Calculated properties

monoclinic As2CrO7 (space group C2/c) by r²SCAN+U => site magnetic moment (max.) 1.95 μ_B, volume magnetization μ0M 0.25 T, abs((N_↑ − N_↓)/(N_↑ + N_↓)) at EF 100 %, energy advantage of parallel spin alignment over the best alternative arrangement 5 meV per magnetic atom